* substitutional F at a site 5.2 Å below the Mo(111) surface, F relaxes off the site: RPBE on rescaled rev-vdW-DF2 geometries (remark: the same calculation in rev-vdW-DF2 missed its lab check on pure metals) substitutional formation energy E_f (μ_F from gaseous HF minus 1/2 H2, μ_Mo from bulk solid Mo) 4.14 eV
* α-Al2O3 in R-3c, vacancy of O next to a vacancy of O, charge -1, spin 1/2, about Ci symmetry, nucleus: Al with 5 O at 1.88 to 1.98 Å, 2.86 Å from the atom with the most spin, mean of 2 alike: DD-PBE0 on HSE06 geometries (remark: the sign means little, as η is near 1) e²qQ/h of ²⁷Al -4.07 MHz
* wz-GaN:Mg,Ti with 8.33% Mg and 8.33% Ti as percentages of all cation sites, (0001) film at 0% biaxial strain, one quasi-random Ga40Mg4Ti4N48 cell, single domain: LDA (remark: the same calculation in r2SCAN+rVV10 missed its lab check) d33,f (clamped film, out-of-plane) 3.06 pm/V
* free pair of neutral cesium and gold atoms, lowest electronic state found, positive if the Au end is positive: scalar-relativistic r2SCAN dipole moment at R = 0.9 Å 0.98 D, dipole moment at R = 1 Å -2.22 D, dipole moment at R = 1.1 Å -3.95 D, dipole moment at R = 1.2 Å -4.81 D, dipole moment at R = 1.3 Å -5.24 D, dipole moment at R = 1.4 Å -5.47 D
* a-SiO2 with 4.1 OH/nm², reaction O-H* + SiH3(NSi2H6) → O-SiH2(NSi2H6)* + H2 (first ligand exchange), 1.45 nm² cell: r2SCAN+rVV10 (remark: not checked against measurements; one patch of a glass that a learned potential made) E_ads before reaction (negative = bound) -0.69 eV, energy of the separated products relative to the separated reactants -1.36 eV, reaction energy ΔE, separated reactants → separated products, at the most favorable site found -1.56 eV, energy of the adsorbed products relative to the separated reactants, before desorption -1.41 eV, energy cost of desorbing the gaseous product from the surface 0.05 eV
* zinc-blende AlP, As-on-Al substitution, neutral, 1e20 defects/cm³: PBEsol (partly with r2SCAN force constants) + T-matrix and Boltzmann transport (remark: the same calculation in r2SCAN missed its lab check; from a small supercell, whose images affect the defect strongly) κL (300 K, defect mass perturbation only) 51.1 W/(m K), phonon thermal conductivity at 300 K with defect-induced force-constant changes but no mass difference 39.1 W/(m K)
* Ru in P63/mmc, no. 194, Ti_Ru + C_i defect complex, 96-site supercell, 2.07 Å apart, sharing 4 host neighbours, C beside 5 Ru: r²SCAN relaxation volume difference ΔΩ_rel (pair minus sum of isolated defects) -0.6 Å^3, maximum displacement d_max of the host atoms 0.12 Å, q_Bader(Ti) 1.46 e, shortest Ti-Ru interatomic distance 2.55 Å, displacement of Ti from the ideal lattice site 0.14 Å, q_Bader(C) -0.96 e
* InGaZnO4 in P2/m, no. 10, S-on-O substitution, with its cations ordered, on the O site with 3 In + 1 Zn neighbours at a mean 2.12 Å, net spin 0 μB at charge +4 and 1 μB at charge +3: HISS (remark: it has rearranged away from the named sites; one charge is never the lowest (negative U); an unsure charge correction) configuration-coordinate difference ΔQ between the q = +4 and q = +3 equilibrium geometries 5.86 amu^½ Å, largest single-atom relaxation between charge states +4 and +3 0.51 Å